formula  symmetry  theory  heat of formation [eV/atom]
cubic YB6 (yttrium hexaboride)  Pm-3m, no. 221  r2SCAN  -0.5